Computed values

With rVV10, we obtain for an atomically thin sheet of Zr3NbTe8 in R-3m (1-layer) a cleavage energy E_cl of 0.39 J/m². With r2SCAN+D3(BJ), we obtain for an atomically thin sheet of ZrSnSe4 in C2/m (1-layer) a cleavage energy E_cl of 0.31 J/m². With r2SCAN+rVV10, we obtain for an atomically thin sheet of MnC2O6 in R-3 (2-layer-thick film) a cleavage energy E_cl of 0.30 J/m². Calculations on an atomically thin sheet of PtSSe in R-3m (2-layer-thick film) with r2SCAN+D3(BJ) yield a cleavage energy E_cl of 0.49 J/m². Calculations on an atomically thin sheet of MoSSe in Pmmn (2-layer-thick film) with rVV10 yield a cleavage energy E_cl of 0.47 J/m². With r2SCAN+D3(BJ), we obtain for an atomically thin sheet of Sc2BiSbTe6 in Pm (2-layer-thick film) a cleavage energy E_cl of 0.49 J/m². Calculations on an atomically thin sheet of 12H-CdI2 in P-3m1 (3-layer-thick film) with DFT (LDA) yield a cleavage energy E_cl of 0.20 J/m². Calculations on an atomically thin sheet of ordered Hf0.5Zr0.5STe in P2/m (2-layer-thick film) with r2SCAN+rVV10 yield a cleavage energy E_cl of 0.31 J/m².